DFT results

With scalar-relativistic MP2, we obtain for an isolated pair of neutral Zn and Bi atoms (lowest electronic state found, head-on collision, by centre-of-mass energy) (remark: not checked against measurements; lacks spin-orbit coupling, which matters here) a minimum internuclear distance at a collision energy of 1 eV of 2.203 angstrom, a minimum internuclear distance at a collision energy of 3 eV of 1.949 angstrom, a minimum internuclear distance at a collision energy of 10 eV of 1.683 angstrom, a minimum internuclear distance at a collision energy of 30 eV of 1.431 angstrom and a minimum internuclear distance at a collision energy of 100 eV of 1.160 angstrom. Calculations on the Hf–W pair (neutral atoms, isolated) (lowest electronic state found, head-on collision, vs. center-of-mass energy) with scalar-relativistic r2SCAN (remark: not checked against measurements) yield a minimum internuclear distance at a collision energy of 300 eV of 0.969 angstrom, a minimum internuclear distance at a collision energy of 1000 eV of 0.751 angstrom and a minimum internuclear distance at a collision energy of 3000 eV of 0.573 angstrom. Calculations on the Na–Ag pair (neutral atoms, isolated) (lowest electronic state found, head-on collision, vs. center-of-mass energy) with scalar-relativistic r2SCAN (remark: not checked against measurements) yield a minimum internuclear distance at a collision energy of 1000 eV of 0.502 angstrom and a minimum internuclear distance at a collision energy of 3000 eV of 0.3322 angstrom. Calculations on the Sc–Ir pair (neutral atoms, isolated) (lowest electronic state found, head-on collision, vs. center-of-mass energy) with scalar-relativistic MP2 (remark: not checked against measurements; lacks spin-orbit coupling, which matters here) yield a minimum internuclear distance at a collision energy of 30 eV of 1.266 angstrom and a minimum internuclear distance at a collision energy of 100 eV of 1.055 angstrom. Calculations on the O–Cu pair (neutral atoms, isolated) (lowest electronic state found, head-on collision, vs. center-of-mass energy) with scalar-relativistic Hartree-Fock (remark: not checked against measurements) yield a minimum internuclear distance at a collision energy of 1000 eV of 0.3863 angstrom and a minimum internuclear distance at a collision energy of 3000 eV of 0.2425 angstrom. Calculations on an isolated pair of neutral He and Kr atoms (lowest electronic state found, head-on collision, by centre-of-mass energy) with scalar-relativistic Hartree-Fock (remark: the same calculation in r2SCAN missed its lab check on noble gases' repulsion below 80 eV) yield a minimum internuclear distance at a collision energy of 1000 eV of 0.2414 angstrom and a minimum internuclear distance at a collision energy of 3000 eV of 0.1377 angstrom. With scalar-relativistic ωB97M-V, we obtain for the Cr–Zr pair (neutral atoms, isolated) (lowest electronic state found, head-on collision, vs. center-of-mass energy) (remark: not checked against measurements) a minimum internuclear distance at a collision energy of 1000 eV of 0.581 angstrom and a minimum internuclear distance at a collision energy of 3000 eV of 0.4017 angstrom. Calculations on the Re–Hg pair (neutral atoms, isolated) (lowest electronic state found, head-on collision, vs. center-of-mass energy) with scalar-relativistic CCSD(T) (remark: not checked against measurements) yield a minimum internuclear distance at a collision energy of 300 eV of 1.026 angstrom. With scalar-relativistic ωB97M-V, we obtain for the O–Hg pair (neutral atoms, isolated) (lowest electronic state found, head-on collision, vs. center-of-mass energy) (remark: not checked against measurements) a minimum internuclear distance at a collision energy of 1000 eV of 0.4983 angstrom and a minimum internuclear distance at a collision energy of 3000 eV of 0.336 angstrom. With scalar-relativistic r2SCAN, we obtain for the O–Zn pair (neutral atoms, isolated) (lowest electronic state found, head-on collision, vs. center-of-mass energy) (remark: not checked against measurements) a minimum internuclear distance at a collision energy of 1 eV of 1.367 angstrom, a minimum internuclear distance at a collision energy of 3 eV of 1.298 angstrom, a minimum internuclear distance at a collision energy of 10 eV of 1.164 angstrom, a minimum internuclear distance at a collision energy of 30 eV of 0.993 angstrom, a minimum internuclear distance at a collision energy of 100 eV of 0.768 angstrom and a minimum internuclear distance at a collision energy of 300 eV of 0.568 angstrom. Calculations on the Fe–Rb pair (neutral atoms, isolated) (lowest electronic state found, head-on collision, vs. center-of-mass energy) with scalar-relativistic CCSD(T) (remark: not checked against measurements) yield a minimum internuclear distance at a collision energy of 3000 eV of 0.3999 angstrom. Calculations on the H–Ta pair (neutral atoms, isolated) (lowest electronic state found, head-on collision, vs. center-of-mass energy) with scalar-relativistic PBE0 (remark: not checked against measurements) yield a minimum internuclear distance at a collision energy of 300 eV of 0.3666 angstrom, a minimum internuclear distance at a collision energy of 1000 eV of 0.2216 angstrom and a minimum internuclear distance at a collision energy of 3000 eV of 0.128 angstrom. With scalar-relativistic ωB97M-V, we obtain for the P–W pair (neutral atoms, isolated) (lowest electronic state found, head-on collision, vs. center-of-mass energy) (remark: not checked against measurements; lacks spin-orbit coupling, which matters here) a minimum internuclear distance at a collision energy of 1 eV of 1.678 angstrom, a minimum internuclear distance at a collision energy of 3 eV of 1.624 angstrom, a minimum internuclear distance at a collision energy of 10 eV of 1.495 angstrom, a minimum internuclear distance at a collision energy of 30 eV of 1.301 angstrom, a minimum internuclear distance at a collision energy of 100 eV of 1.041 angstrom and a minimum internuclear distance at a collision energy of 300 eV of 0.806 angstrom. Calculations on the Na–Ir pair (neutral atoms, isolated) (lowest electronic state found, head-on collision, vs. center-of-mass energy) with scalar-relativistic MP2 (remark: not checked against measurements; lacks spin-orbit coupling, which matters here) yield a minimum internuclear distance at a collision energy of 1 eV of 1.880 angstrom, a minimum internuclear distance at a collision energy of 3 eV of 1.745 angstrom, a minimum internuclear distance at a collision energy of 10 eV of 1.494 angstrom, a minimum internuclear distance at a collision energy of 30 eV of 1.251 angstrom and a minimum internuclear distance at a collision energy of 100 eV of 0.995 angstrom. With scalar-relativistic r2SCAN, we obtain for the Ni–Os pair (neutral atoms, isolated) (lowest electronic state found, head-on collision, vs. center-of-mass energy) (remark: not checked against measurements) a minimum internuclear distance at a collision energy of 300 eV of 0.857 angstrom, a minimum internuclear distance at a collision energy of 1000 eV of 0.649 angstrom and a minimum internuclear distance at a collision energy of 3000 eV of 0.4754 angstrom. With scalar-relativistic MP2, we obtain for the K–I pair (neutral atoms, isolated) (lowest electronic state found, head-on collision, vs. center-of-mass energy) (remark: not checked against measurements) a minimum internuclear distance at a collision energy of 1000 eV of 0.606 angstrom and a minimum internuclear distance at a collision energy of 3000 eV of 0.4113 angstrom. With scalar-relativistic ωB97M-V, we obtain for the Be–Lu pair (neutral atoms, isolated) (lowest electronic state found, head-on collision, vs. center-of-mass energy) (remark: not checked against measurements) a minimum internuclear distance at a collision energy of 1 eV of 2.051 angstrom, a minimum internuclear distance at a collision energy of 3 eV of 1.766 angstrom, a minimum internuclear distance at a collision energy of 10 eV of 1.357 angstrom, a minimum internuclear distance at a collision energy of 30 eV of 1.063 angstrom, a minimum internuclear distance at a collision energy of 100 eV of 0.794 angstrom and a minimum internuclear distance at a collision energy of 300 eV of 0.573 angstrom. Calculations on the Hf–Pt pair (neutral atoms, isolated) (lowest electronic state found, head-on collision, vs. center-of-mass energy) with scalar-relativistic MP2 (remark: not checked against measurements) yield a minimum internuclear distance at a collision energy of 300 eV of 0.987 angstrom. Calculations on the N–Os pair (neutral atoms, isolated) (lowest electronic state found, head-on collision, vs. center-of-mass energy) with scalar-relativistic PBE0 (remark: not checked against measurements; lacks spin-orbit coupling, which matters here) yield a minimum internuclear distance at a collision energy of 1 eV of 1.284 angstrom, a minimum internuclear distance at a collision energy of 3 eV of 1.250 angstrom, a minimum internuclear distance at a collision energy of 10 eV of 1.166 angstrom, a minimum internuclear distance at a collision energy of 30 eV of 1.035 angstrom and a minimum internuclear distance at a collision energy of 100 eV of 0.847 angstrom. Calculations on the C–Tc pair (neutral atoms, isolated) (lowest electronic state found, head-on collision, vs. center-of-mass energy) with scalar-relativistic r2SCAN (remark: not checked against measurements) yield a minimum internuclear distance at a collision energy of 1000 eV of 0.4014 angstrom and a minimum internuclear distance at a collision energy of 3000 eV of 0.2581 angstrom. Calculations on the Cu–Lu pair (neutral atoms, isolated) (lowest electronic state found, head-on collision, vs. center-of-mass energy) with scalar-relativistic Hartree-Fock (remark: not checked against measurements) yield a minimum internuclear distance at a collision energy of 3000 eV of 0.4693 angstrom. With scalar-relativistic PBE0, we obtain for the Sc–Hg pair (neutral atoms, isolated) (lowest electronic state found, head-on collision, vs. center-of-mass energy) (remark: not checked against measurements) a minimum internuclear distance at a collision energy of 1 eV of 2.354 angstrom, a minimum internuclear distance at a collision energy of 3 eV of 2.067 angstrom, a minimum internuclear distance at a collision energy of 10 eV of 1.742 angstrom, a minimum internuclear distance at a collision energy of 30 eV of 1.437 angstrom, a minimum internuclear distance at a collision energy of 100 eV of 1.126 angstrom and a minimum internuclear distance at a collision energy of 300 eV of 0.875 angstrom. Calculations on the Ge–Rh pair (neutral atoms, isolated) (lowest electronic state found, head-on collision, vs. center-of-mass energy) with scalar-relativistic LDA (remark: not checked against measurements) yield a minimum internuclear distance at a collision energy of 1000 eV of 0.622 angstrom and a minimum internuclear distance at a collision energy of 3000 eV of 0.4506 angstrom. Calculations on the H–Re pair (neutral atoms, isolated) (lowest electronic state found, head-on collision, vs. center-of-mass energy) with scalar-relativistic ωB97M-V (remark: not checked against measurements; lacks spin-orbit coupling, which matters here) yield a minimum internuclear distance at a collision energy of 1 eV of 1.194 angstrom, a minimum internuclear distance at a collision energy of 3 eV of 1.114 angstrom, a minimum internuclear distance at a collision energy of 10 eV of 0.956 angstrom, a minimum internuclear distance at a collision energy of 30 eV of 0.763 angstrom and a minimum internuclear distance at a collision energy of 100 eV of 0.546 angstrom.